Calculations on the reaction Ru(PF3)* → Ru* + PF3* on Ru(0001) precovered with 9.8 O per nm² (1.02 nm² cell) with rev-vdW-DF2 (remark: the barrier may be too high, as the path starts above the reactants' lowest state; the saddle has no imaginary mode on a rigid slab) yield a ruthenium-fluorine distance in the activated complex (bond being broken) of 2.46 Å, a net Bader charge on the adsorbate in the activated complex of 0.64 e and a zero-point energy correction to the forward activation energy of -0.01 eV.